Formula	Symmetry	Case	Functional	Remark	Result
(100)-oriented W2Al5 surface	P4/mbm	t_film = 4.6 Å	HISS	doubtful: it includes the strain energy of another functional's geometry	surface energy 2.21 J/m2
alpha-MgCl2	R-3m	2D sheet, 1 ML	r2SCAN+D3(BJ)	-	formation energy -2.16 eV/atom